Computed values

1. Y3Ag4Si4 in Immm: r2SCAN meta-GGA net moment 0.00 μB per atom
2. tungsten molybdenum carbide W3MoC4 in P-6m2: r2SCAN meta-GGA net moment 0.00 μB per atom
3. AuSiP in P63mc: HSE06 hybrid DFT net moment 0.00 μB per atom
4. yttrium silver sulfide YAgS2 in R-3m: r2SCAN meta-GGA net moment 0.00 μB per atom